We ran DFT-HSE06 on wurtzite-structure ZnS with 25% of its cation sites occupied by Ca (0 GPa, Zn36Ca12S48 quasirandom supercell, single configuration) (remark: not checked against measurements) and found that its static permittivity perpendicular to c (at fixed strain) is 8.33, its static permittivity along c (at fixed strain) is 9.60, its optical permittivity perpendicular to c is 4.67 and its optical permittivity along c is 4.75.